Task: estimate the ωB97M-V//ωB97X-D3(BJ) result for the gas-phase reaction Nb(CH₃O)Cl₄ + CH₃OH → Nb(CH₃O)₂Cl₃ + HCl (remark: this method missed its lab check on transition metals' reaction enthalpies).
Answer: reaction enthalpy at 298 K -30.8 kJ/mol, Gibbs energy of reaction at 100 °C and 1 bar -20.6 kJ/mol, Gibbs energy of reaction at 200 °C and 1 bar -17.6 kJ/mol, Gibbs energy of reaction at 300 °C and 1 bar -14.8 kJ/mol and Gibbs energy of reaction at 400 °C and 1 bar -11.9 kJ/mol

Q: What does PW6B95-D3(BJ)//ωB97X-D3(BJ) give for the gas-phase reaction between Ti(CH₃)Cl₃ and OH yielding Ti(CH₂)Cl₃ and H₂O by abstraction (remark: the same calculation in ωB97M-V missed its lab check on transition metals' reaction enthalpies)?
A: The reaction enthalpy at 298 K is -74.5 kJ/mol.

Q: What does r2SCAN-D4//ωB97X-D3(BJ) give for the gas-phase reaction of Co(CH₂CHCH₂)(CO)₂ with NH₃ giving the oxidative-addition product CoH(CH₂CHCH₂)(NH₂)(CO)₂ (remark: the same calculation in ωB97M-V missed its lab check on transition metals' reaction enthalpies; a species has a lower, rearranged form; the path may end in a higher isomer of the product)?
A: The reaction enthalpy at 298 K is 82.4 kJ/mol.

Task: estimate the PW6B95-D3(BJ)//ωB97X-D3(BJ) result for the gas-phase oxidative addition IrCl(CO)3 + HI → IrHClI(CO)3 (remark: the same calculation in ωB97M-V missed its lab check on transition metals' reaction enthalpies; the path may end in a higher isomer of the product).
Answer: reaction enthalpy at 298 K -58.9 kJ/mol

Task: estimate the ωB97M-V//ωB97X-D3(BJ) result for the gas-phase reaction Hf(CH3O)(MeCp)2(CH3) + B(OH)(OSiH3)2 → Hf(OB(OSiH3)2)(CH3O)(MeCp)2 + CH4 (second reactant: a molecular model of boron's hydroxyl; surface modeled: silica) (remark: not checked against measurements).
Answer: reaction enthalpy at 298 K -182.0 kJ/mol, Gibbs energy of reaction at 100 °C and 1 bar -161.1 kJ/mol, Gibbs energy of reaction at 200 °C and 1 bar -154.5 kJ/mol, Gibbs energy of reaction at 300 °C and 1 bar -147.6 kJ/mol and Gibbs energy of reaction at 400 °C and 1 bar -140.6 kJ/mol

Q: What does ωB97M-V//ωB97X-D3(BJ) give for the gas-phase reaction TaBr₃I₂ + HI → TaBr₂I₃ + HBr (remark: this method missed its lab check on transition metals' reaction enthalpies)?
A: The reaction enthalpy at 298 K is 13.1 kJ/mol, the Gibbs energy of reaction at 100 °C and 1 bar is 17.2 kJ/mol, the Gibbs energy of reaction at 200 °C and 1 bar is 18.4 kJ/mol, the Gibbs energy of reaction at 300 °C and 1 bar is 19.7 kJ/mol and the Gibbs energy of reaction at 400 °C and 1 bar is 21.0 kJ/mol.

Q: What does r2SCAN-D4//ωB97X-D3(BJ) give for the gas-phase reaction Hf(MeCp)2(CH3)2 + Si(O)(OSiH3)2 → Hf(OSi(OSiH3)2(cyclo[C(CH3)CHCHCHCH]))(MeCp)(CH3)2 (second reactant: a molecular model of a silanone, which is an Si=O; surface modeled: silica) (remark: not checked against measurements)?
A: The reaction enthalpy at 298 K is -223.2 kJ/mol.

Task: estimate the ωB97M-V//ωB97X-D3(BJ) result for the gas-phase reaction between WCl₆ and GeH₃ yielding WCl₅ and GeH₃Cl by abstraction (remark: this method missed its lab check on transition metals' reaction enthalpies; strong spin-orbit coupling is left out).
Answer: reaction enthalpy at 298 K -217.0 kJ/mol, Gibbs energy of reaction at 100 °C and 1 bar -226.5 kJ/mol, Gibbs energy of reaction at 200 °C and 1 bar -228.8 kJ/mol, Gibbs energy of reaction at 300 °C and 1 bar -231.0 kJ/mol and Gibbs energy of reaction at 400 °C and 1 bar -233.1 kJ/mol